| formula | space group | case | theory | remark | result |
|---|---|---|---|---|---|
| AlPd2Pt | Fmmm, no. 69 | neutral Pt_Al, 32 atoms per supercell | HSE06 | - | density of states within about 0.4 eV of the Fermi level 0.496 states/eV per atom |
| Ta2Si (ditantalum silicide) | I4/mcm, no. 140 | Mo_Si, site fraction 1/8 | r2SCAN | - | density of states within about 0.4 eV of the Fermi level 0.661 states/eV per atom |
| Cu4Au2Pt | I4/mmm, no. 139 | - | HISS | - | density of states within about 0.4 eV of the Fermi level 0.216 states/eV per atom |
| Pd4GeSi3 | Pm, no. 6 | Ni_Si (site 3 of 3), site fraction 1/12 | r2SCAN+rVV10 | doubtful: the average over energy may be far from the value at the Fermi level itself, and can even change the other way | density of states within about 0.4 eV of the Fermi level 0.262 states/eV per atom |
| TaS2 | - | Bi substituting for S in a sheet, 1 in 24 | LDA | - | density of states within about 0.4 eV of the Fermi level 0.369 states/eV per atom |
| La4Ge2As | I-42d, no. 122 | Bi_As, site fraction 1/4 | HSE06 | - | density of states within about 0.4 eV of the Fermi level 0.628 states/eV per atom |
| Ta3NbV6Si6 | Amm2 | - | r2SCAN+SOC | - | density of states within about 0.4 eV of the Fermi level 0.608 states/eV per atom |
| Ga6Ni5 | C2/m, no. 12 | neutral O_i, 33 atoms per supercell | HSE12 | - | density of states within about 0.4 eV of the Fermi level 0.255 states/eV per atom |
| In4Mg7Ca3 | P-1, no. 2 | neutral Ca_Mg (next to 2 Ca, 3 In and 5 Mg), 28 atoms per supercell | r2SCAN | - | density of states within about 0.4 eV of the Fermi level 0.463 states/eV per atom |
| Fe3Mo4 | Cmmm, no. 65 | - | PBEsol | doubtful | density of states within about 0.4 eV of the Fermi level 0.966 states/eV per atom; largest spin moment on one atom 1.129 μB |
| InIr2Nb2 | P4/mbm, no. 127 | Ge_In, site fraction 1/6 | HSE06 | - | density of states within about 0.4 eV of the Fermi level 0.403 states/eV per atom |
| Ni2V2Ba2AsP3 | C2, no. 5 | - | PBEsol | - | density of states within about 0.4 eV of the Fermi level 0.548 states/eV per atom; spin polarisation near the Fermi level 30.39 %; largest spin moment on one atom 0.973 μB; energy of mixing from BaVNiP2 and BaVNiAs2 in the I-4m2 structure 1.694 meV/atom |